Simulation summary

According to DFT-PBEsol, Co3NiCu4 (space group Fmm2, #42) has a density of states within about 0.4 eV of the Fermi level of 1.039 states/eV per atom, a spin polarisation near the Fermi level of -63.60 %, a largest spin moment on one atom of 1.609 μB and an energy of mixing from NiCu and CoCu in the Pmma structure of 11.13 meV/atom.